AlTi3N (Cmcm, no. 63) was studied in r²SCAN, where its K0 equals 156 GPa.
Within r²SCAN, NiLi2Si2 (P-3m1, no. 164) is found to have a D_calc of 2.99 g cm⁻³, a decomposition energy ΔEd (compound minus competing phases) of 45 meV per atom and a DOS at EF of 0.16 per eV per atom.
Within r²SCAN, Pd3TiSi3 (Cmcm, no. 63) is found to have an atomic volume of 14.5 Å³/atom.
Al2CuNiCo2Zr2 (R3m, no. 160) was studied in GGA-PBEsol, where its formation energy equals -0.48 eV per atom.